DFT results

formula	symmetry	case	functional	remark	result	experimental value
InGaTe2	No. 187	-	MACE-MPA-0+D3(BJ) (machine-learned potential)	-	Voigt–Reuss–Hill shear modulus 11.98 GPa; E_VRH 30.48 GPa; c11 54.13 GPa; c12 21.34 GPa; c13 8.16 GPa; c33 30.24 GPa	-
HfNbAl3C4	No. 187	-	PET-OMat-S (machine-learned potential)	-	frequency of the lowest Γ-point optical mode (negative values denote imaginary frequencies) 56.67 cm⁻¹	-
PbGeSSe	No. 31	-	RPBE	doubtful: it includes the strain energy of another functional's geometry	formation energy -0.31 eV/atom	-
LaScO3	No. 12	(100)-plane biaxial strain: -0.5%	PBEsol	-	directionally averaged hole effective mass (harmonic mean) 1.596 m0; ΔE vs. the undeformed cell 0.553 meV/atom; avg. in-plane stress (+ = tension) -1.030 GPa	-
rock-salt BaSe	No. 225	+3.6% [111] uniaxial strain	PBEsol	-	frequency of the lowest Γ-point optical mode (negative values denote imaginary frequencies) 102.1 cm⁻¹; average high-frequency dielectric constant 5.469; orientationally averaged refractive index in the long-wavelength limit 2.339	unstrained BaSe (cubic, Fm-3m): refractive index = 2.268 (at 589 nm, 298 K); unstrained BaSe (rock-salt, Fm-3m): electronic permittivity = 4.97
ZrCl4	No. 13	(010) biaxial strain, ε_∥ = +2.4%, ε_⊥ = 0	LDA	-	computed minimum direct band gap 3.517 eV	-
SnSiO4	No. 4	-	PBEsol	-	shortest Sn–X distance (X in the first shell) 1.938 Å; longest Sn bond length in the first coordination shell 2.181 Å	-
In2AsSb	No. 156	-	PBE	doubtful: it includes the strain energy of another functional's geometry	formation energy -0.15 eV/atom	-